Computed values

| crystal | space group | functional | electron effective mass [electron masses] |
|---|---|---|---|
| Ga₄AlSbAs₄ | I4̄m2, No. 119 | DFT (PBEsol) | 0.03 |
| Mg₃H₄O₅ | P3̄m1, No. 164 | PBE+D3(BJ) | 0.43 |